Calculated properties

formula	symmetry	functional	result
Pd₂PtSb₄	C2/m	r2SCAN	elastic stiffness constant C46 11.6 GPa
C10H12S4	P-1	r²SCAN+rVV10	elastic stiffness constant C11 35.9 GPa; elastic stiffness constant C12 3.5 GPa; elastic stiffness constant C13 13.9 GPa; elastic stiffness constant C22 25.4 GPa; elastic stiffness constant C23 6.4 GPa; elastic stiffness constant C33 20.8 GPa